Computed values

With GGA-PBEsol, we obtain for monoclinic I1 Mg1 Sc1 Te2 [P2/m] a crystallographic density D_x of 5.262 g/cm³, a ⟨d_NN⟩ of 2.868 Å, an a-axis length of 4.025 Å, a unit-cell edge length b of 3.960 Å, a unit-cell parameter c of 9.047 Å and an angle between the a and c axes of the conventional cell of 99.03 degrees.
With LAK, we obtain for orthorhombic ordered TiGe0.5Si1.5 [C222] (under +3.6% shear between [010] and [001]) a density of states within about 0.4 eV of the Fermi energy of 0.336 states/eV per atom, a total energy per atom referenced to zero strain of 4.930 meV atom⁻¹ and a σ_shear of 2.978 GPa.
Calculations on tetragonal Ba1 Ir1 O4 Sr1 [I4mm] (under +1.5% shear between [100] and [001]) with GGA-PBEsol yield a ⟨d_NN⟩ of 2.155 Å, a shortest Ba–neighbor distance in the first coordination shell of 2.522 Å and a maximum distance from Ba to its first-shell neighbors of 2.861 Å.
With DFT-LDA, we obtain for Ti2GaAl [P4/mmm] (+1.5% biaxial strain in the (001) plane) (remark: without LO-TO splitting) a maximum zone-center phonon frequency (no LO-TO splitting) of 312 1/cm.
With DFT-LDA, we obtain for Ga2AlN3 [R3] (remark: doubtful: it includes the strain energy of another functional's geometry) a formation enthalpy of -1.27 eV/atom.
Calculations on Ga2AlPSb2 [P3m1] (+1.5% biaxial strain in the (0001) plane) with PET-MAD-S 1.6 (machine-learned potential) yield a volume of 26.8 A^3/atom.
With PBE+D3(BJ), we obtain for monoclinic Pt1 S2 Se2 Zr1 [C2/m] (-0.5% isotropic strain within the (100) plane) a total energy per atom referenced to zero strain of 0.467 meV atom⁻¹ and an average in-plane stress (σ_xx + σ_yy)/2 (tensile > 0) of -0.604 GPa.
With GGA-PBEsol, we obtain for ferroelectric orthorhombic HfO2 a relative energy (fluorite-type polymorph taken as zero) of -48.02 meV atom⁻¹.
With DFT-LDA, we obtain for monoclinic Cl4 Hf1 [P2/c] (uniaxially strained by +1% along [001], zero transverse strain) (remark: doubtful: the differences between the cells may be largely numerical noise or rounding) an average electron effective mass of 2.67 mₑ.
Calculations on trigonal B1 Ga1 P2 [P3m1] (uniaxial strain ε = +1% along [0001]) with GGA-PBE yield a strain averaged over the two transverse directions of -0.133 %.
Calculations on Al2SeS [P-6m2] (+1.6% biaxial strain in the (0001) plane) with HSE06@PBE yield a calculated lowest direct bandgap of 2.907 eV.
Calculations on tetragonal O8 Si1 Sn1 Zr2 [I-4m2] (+1% isotropic strain within the (001) plane) with GGA-PBE yield a strain perpendicular to the (001) plane of -0.650 %.